DFT results

HSE run on a Ge dangling bond (backed by three Ge) near the interface of HfO2 on Ge(001), 0.7 Å into the Ge from interface 2, the lower (001) face of Ge against HfO2, total charge 0, reaction: Ge• + H2 → Ge-H + H (remark: one path at one site in one model; the released atom ends up bonded, not free; an end point may not be fully relaxed; may include a change elsewhere in the stack; not checked against measurements) finished: formation energy of the final state from the neutral dangling bond and gas-phase H₂ = 0.66 eV, ΔE_rxn (separated reactants → separated products) = 1.42 eV
r2SCAN ΔSCF on r2SCAN+rVV10 geometries run on amorphous InGaZnO₄ with a surface OH density of 6.9 nm⁻², C atom (bonded to H and 2 C; one of 5 alike) of intact adsorbed aniline, surface concentration Γ = 0.86 nm⁻² (remark: not checked against measurements; one small patch, and a learned potential made the glass; the surface is metastable, as it has a lower form) finished: core-level C 1s binding-energy shift (relative to C bonded to H and 2 C in gaseous aniline, 1.39 and 1.39 Å from its heavy neighbours) = 0.14 eV, initial-state part of the C 1s shift (relative to C bonded to H and 2 C in gaseous aniline, 1.39 and 1.39 Å from its heavy neighbours) = 1.11 eV, final-state (screening) part of the C 1s shift (relative to C bonded to H and 2 C in gaseous aniline, 1.39 and 1.39 Å from its heavy neighbours) = -0.97 eV
r²SCAN run on amorphous In-Ga-Zn-O (In:Ga:Zn = 4:2:3), O atom (bonded to 1 In, 1 Ga and 1 Zn; 3.15 Å from the defect) at interstitial H (charge -1; as a hydroxyl; nearest metals Zn at 2.3 Å, Ga at 2.3 Å, Zn at 2.6 Å, Zn at 2.7 Å and In at 2.7 Å) (remark: not checked against measurements; a learned potential made the glass; metals trap two of the electrons, and in HSE06 such forms are almost never as stable as charge +1; without the cell's charged background, about 0.2 eV higher per unit of positive charge; with the core hole its sign may differ) finished: initial-state oxygen 1s core-electron binding energy minus its mean value in the film without defects = 0.12 eV, initial-state contribution to the O 1s binding energy shift, referenced to the same atom with no defect present = -0.02 eV
PBE0-D3(BJ)//ωB97X-D3(BJ) run on reaction TiOF₂(g) + e⁻ → TiOF⁺(g) + F⁻(g) + e⁻ (remark: not checked against measurements) finished: 0 K thermochemical threshold energy = 10.86 eV
r2SCAN+rVV10 run on m-HfO₂(-111)-supported Co_5 cluster (bare support), minimum-energy configuration found, non-reacted with the surface (remark: this method missed its lab check; the reference is hcp Co, though this method puts fcc lower) finished: formation energy per metal atom (reference: bulk metal) = 1.71 eV
transition-state theory on r2SCAN+rVV10 run on hydroxylated m-ZrO₂(-111) slab carrying 4.5 bridging OH per nm², reaction O-H* + MoCp2H2 → O-MoH(C5H5)2* + H2 (MoCp2H2 = bis(cyclopentadienyl)dihydridomolybdenum), 1.33 nm² supercell, gas pressure 10 Pa (remark: this method missed its lab check on sticking probabilities; includes a rearrangement of the surface; with estimated vibrations) finished: log10(net TOF / s⁻¹) at 150 °C, without competing reactions = -13.8, log10(net TOF / s⁻¹) at 250 °C, without competing reactions = -11.3, log10(net TOF / s⁻¹) at 350 °C, without competing reactions = -9.6, log10(net TOF / s⁻¹) at 450 °C, without competing reactions = -8.3
ωB97X-D3(BJ) run on gaseous AlCl2Br⁻, doublet, anion of: bromodichloroaluminium finished: Al–Cl distance (center to ligand) = 2.188 Å, d(Al–Br) = 2.362 Å, bromine–aluminum–chlorine angle = 107 °, θ(Cl–Al–Cl) = 108 °
ωB97M-V/SMD//B3LYP-D4 with 12 explicit outer waters run on the aqueous half-reaction [CoF3(H2O)3] + e⁻ ⇌ [CoF3(H2O)3]⁻ (remark: the method's mean absolute error on like measurements is 0.19 V) finished: standard redox potential (vs. SHE) = 1.69 V
transition-state theory on rev-vdW-DF2//r2SCAN+rVV10 run on amorphous SiO2 with 4.1 OH per nm², reaction [C6H4N3]* + HfCp(NMe2)3 → NMe2* + [C6H4N3]Hf(C5H5)(NMe2)2 (HfCp(NMe2)3 = (cyclopentadienyl)tris(dimethylamido)hafnium) at a full inhibitor layer of benzotriazole (bound by benzotriazole + OH* → C6H4N3* + H2O; 2.1 per nm²), less one molecule per cell,, 1.45 nm² cell, gas at 10 Pa (remark: not checked against measurements; an unconfirmed saddle; one patch of a glass that a learned potential made; the reference layer relaxed to a lower form; the slab has a lower form; with estimated vibrations) finished: log10 of the first-order rate constant for reaction of the adsorbed species, in s⁻¹, at 250 °C = 1.1
r2SCAN+rVV10 run on β-Si₃N₄(0001) (NH₂: 6.0 nm⁻², NH: 6.0 nm⁻²), band of the scissor of NH2 bonded to Hf and Si (3 modes per cell) at the reacting site before the step N-HfCl3* + NH3 → N-HfCl2(NH2)* + HCl (earlier: HfCl4 binds at N-H and loses Cl as HCl), slab model with a cell area of 1.5 nm² (remark: such values missed their lab check in r2SCAN+rVV10) finished: intensity-weighted centroid of the harmonic frequencies = 1564 cm-1, harmonic frequency ω of the deuterated analog (D for H) = 1157 cm-1
B2GP-PLYP-D3(BJ)//ωB97X-D3(BJ) run on the gas-phase ion-pair formation e⁻ + AlCl(PH3) → Al(PH3)⁺ + Cl⁻ + e⁻ (remark: not checked against measurements) finished: 0 K thermochemical threshold energy = 6.76 eV
transition-state theory on ωB97M(2)//PBE0-D3(BJ) run on gas-phase reaction InH2(NMe2) → InH + HNMe2 (remark: not checked against measurements) finished: log10 of the high-pressure-limit rate constant in s⁻¹ at 200 °C = -9.0, log10 of the high-pressure-limit rate constant in s⁻¹ at 300 °C = -5.0, log10 of the high-pressure-limit rate constant in s⁻¹ at 400 °C = -2.2